Computed values

Compound; Symmetry; Case; Functional; Result
PtVMoS₆; #8; under 1 GPa; r²SCAN+rVV10; "lattice constant a 12.20 Å; lattice constant b 3.313 Å; lattice constant c 7.987 Å; density 5.658 g/cm³; mean distance to the nearest neighbour 2.352 Å; shortest distance from S to its first shell of neighbours 2.311 Å"
BaBi₂Al₂O₇; #155; uniaxial strain ε = -3% along [0001]; PBEsol; "energy relative to the unstrained cell 3.925 meV/atom; uniaxial stress, positive in tension -2.176 GPa"